Simulation summary

PtBaF (R$\bar{3}$m, #166) by HSE06 → calculated least direct gap 1.58 eV, calculated band gap with spin-orbit coupling 0.73 eV, calculated least direct gap with spin-orbit coupling 1.24 eV
VOF$_{3}$ (Cm, #8) by r2SCAN+rVV10 → calculated least direct gap 3.37 eV